[Hg(NO3)2(H2O)4](aq), distorted octahedral, singlet, ligand bound by 2 O; ligand, in any protonation state: nitrate
functional: ωB97M-V/SMD//B3LYP-D4 with no outer waters
Wiberg bond order of the Hg–O bond to the ligand: 0.10
lowest Hg–H2O bond order (Wiberg): 0.12
largest Hg–water Wiberg bond order: 0.14